Computed values

| formula | space group | theory | atomic volume [Å³ per atom] |
|---|---|---|---|
| trigonal Cs4Zr12C9O6 | P-3 | r2SCAN+rVV10 | 26 |
| Ag2ZnSiS4 | Pc | HSE06 hybrid DFT | 21 |